First-principles data

At the DFT (PBEsol) level, Ce2Cu3Zn [Cm] shows a heat of formation of -0.13 eV per atom.